1. α-cristobalite SiO2(101) surface with 4.9 single silanol groups/nm², reaction O-SiH2(NHtBu)* + NH3 → O-SiH(NH2)(NHtBu)* + H2 (co-reactant's ligand exchange; following O-H* + SiH2(NHtBu)2 → O-SiH2(NHtBu)* + tBuNH2; the grafted Si is bonded to one O of the surface), computational cell spanning 1.63 nm^2: HSE06-D3(BJ)//r²SCAN+rVV10 (remark: not checked against measurements) energy change on reactant adsorption (adsorbed minus separated) -0.69 eV, reaction energy with reactants and products at infinite separation -0.69 eV